First-principles data

Calculations on a Si atom (bonded to 1 N at 1.83 Å and 3 Si at 2.36 to 2.45 Å; bonded to the added N; 1.9 Å into the Si from the interface) at a Si dangling bond (backed by three Si, a model of the Pb1 centre) with N in place of the Si (charge 0; 1.2 Å into the Si from the interface) in a stack of SiO₂/Si(001) interface with r²SCAN ΔSCF on HSE06 geometries (remark: atoms' shifts narrowly missed their lab check; one small model of the interface; the frozen core made Si's shifts 12% too large in test molecules) yield a Si 2p core-level binding-energy shift ΔE_B from the average peak position inside the pristine silicon of 0.89 eV. With HSE06 ΔSCF on r²SCAN geometries, we obtain for the sulfur–boron complex (S_Si–B_Si) in Si (charge +1, atom: Si with 1 S at 2.33 Å and 3 Si at 2.35 to 2.37 Å, 2.3 Å from the defect) (remark: such values missed their lab check; one k-point can split like atoms by about 0.3 eV; the frozen core may make Si's shifts 10 to 20% too large) a Si 2p core-electron binding energy shift (ΔCEBE) relative to the pristine lattice of 1.29 eV.